| Formula | Space group | System | Method | Remark | ¹⁴N nuclear quadrupole coupling constant [MHz] | Spin-up minus spin-down electron count in the atom's Voronoi cell [electrons] |
|---|---|---|---|---|---|---|
| β-Si3N4 | P63/m | interstitial Pt, charge +1, spin 1/2, about Ci symmetry, nucleus: N with 3 Si at 1.74 to 1.75 Å, 2.67 Å from the atom with the most spin, mean of 2 alike | r²SCAN on HSE06 geometries | - | -2.12 | -0.011 |
| wurtzite AlN | P63mc | interstitial C, charge +3, spin 1/2, about C3v symmetry, nucleus: N with 1 C at 1.47 Å and 3 Al at 1.94 to 2.01 Å, 1.47 Å from the atom with the most spin, mean of 3 alike | r²SCAN on HSE06 geometries | this charge is never the stable one; a lower, rearranged state exists | 3.54 | 0.088 |